## La8P3OS4 [R-3m]
r2SCAN+rVV10 results
energy of formation: -2.29 eV per atom

## La3Pd2Cu3 [Cmcm]
r2SCAN results
energy of formation: -0.48 eV per atom

## O7SnTi2Zn2 [Cmc21]
r2SCAN results
energy of formation: -2.34 eV per atom

## S2Se2V5 [C2/m]
r2SCAN results
energy of formation: -0.97 eV per atom

## Hf2CuAl [P4/mmm]
r2SCAN results
energy of formation: -0.24 eV per atom

## Ti5Co4Al [P4/mmm]
r2SCAN results
energy of formation: -0.40 eV per atom

## Cl3IPdTl2 [Amm2]
r2SCAN+rVV10 results
energy of formation: -0.89 eV per atom

## B6Ba7GaO18 [R-3]
r2SCAN results
energy of formation: -2.87 eV per atom

## C10H10O2S2 [P21]
r2SCAN+rVV10 results
energy of formation: -0.17 eV per atom

## C13H14Cl2SiZr [P-1]
r2SCAN+rVV10 results
energy of formation: -0.23 eV per atom

## Br8Li5Mn [Cmmm]
r2SCAN+U results
energy of formation: -1.49 eV per atom

## CaNi2CuGa4 [R-3m]
r2SCAN results
energy of formation: -0.34 eV per atom

## La4SbSiTe2 [P2/m]
r2SCAN+rVV10 results
energy of formation: -1.56 eV per atom

## Be13Zr [Fm-3c]
r2SCAN results
energy of formation: -0.21 eV per atom

## Ag5Ca2Zn12 [R-3m]
r2SCAN results
energy of formation: -0.17 eV per atom

## SrUHfS6 [P-31c]
r2SCAN+rVV10 results
energy of formation: -1.71 eV per atom

## CrSi4Ti [P2]
r2SCAN results
energy of formation: -0.34 eV per atom

## CsGeI6V [C2]
r2SCAN+U+rVV10 results
energy of formation: -0.71 eV per atom

## strontium chlorapatite (Sr5(PO4)3Cl)
r2SCAN results
energy of formation: -3.17 eV per atom

## Mn(H2PO4)2·2H2O [P21/c]
r2SCAN+U+rVV10 results
energy of formation: -1.68 eV per atom

## Co2Ni5Pd [Immm]
r2SCAN results
energy of formation: 0.08 eV per atom

## K3Pa2Te6Tl [C2/m]
r2SCAN+rVV10 results
energy of formation: -1.11 eV per atom

## cubic Laves phase Pd2Sr
r2SCAN results
energy of formation: -0.66 eV per atom

## Na2O6OsTl3 [C2/m]
r2SCAN results
energy of formation: -1.18 eV per atom